## C7H16ClNO4 (space group P21)
r2SCAN+rVV10 results
bulk over shear modulus: 2.40
longitudinal sound speed: 4.52 km/s
transverse sound speed: 2.34 km/s
mean sound speed: 2.62 km/s
Debye temperature: 389 K
minimum lattice thermal conductivity: 1.3 W/(m K)

## Y8CP3S4 (space group No. 166)
r2SCAN meta-GGA results
nearest neighbours (Y–C): 2.59 Å
nearest neighbours (Y–P): 2.75 Å
nearest neighbours (Y–S): 2.80 Å

## Dy2(SO3)2(SO4)·2H2O (space group C2/c)
r2SCAN meta-GGA results
elastic constant (C46): -7.0 GPa

## RbAgC2 (space group P4/mmm)
r2SCAN meta-GGA results
electrons per atom (filled shells, Rb 4p): 6.0
band centre from the valence band top (filled shells, Rb 4p): -9.71 eV
electrons per atom (filled shells, Ag 4d): 9.7
band centre from the valence band top (filled shells, Ag 4d): -2.77 eV
electrons per atom (filled shells, C 2p): 3.3
band centre from the valence band top (filled shells, C 2p): -2.05 eV